Computed values

Compound	Space group	Functional	Volume per atom [A^3/atom]
HfAuGa	F-43m	r2SCANh	20.0
MnGeTe2	R-3m	r2SCAN+rVV10	25.3